First-principles data

r2SCAN meta-GGA gives ScSn4 in Cmcm a density of 6.79 g/cm³, a cohesive energy of 3.63 eV/atom and a states at Fermi level of 0.542 per eV per atom.
r2SCAN meta-GGA predicts that Ho2O2(CN2) in P-3m1 (remark: 4f levels left out) has a theoretical band gap of 4.38 eV.